r2SCAN predicts that Cu3La3Zn8 (Immm, No. 71) has a partial DOS of La 5d states at E_F per eV and La atom of 1.28, a partial DOS of La 4f states at E_F per eV and La atom of 0.11, a partial DOS of Cu 3d states at E_F per eV and Cu atom of 0.091 and a partial DOS of Zn 3d states at E_F per eV and Zn atom of 0.011.
r2SCAN+U gives MgMnGa2O6 (R3) a m_e* (DOS) of 7.3 m0, an effective conduction band density of states (300 K) of 5e+20 per cm³, a splitting between the lowest CB and the next like-spin CB of 0.10 eV, a hole effective mass m_p* of 8.4 m0, a hole DOS effective mass of 11 m0 and a 300 K effective density of valence-band states N_V of 9.7e+20 per cm³.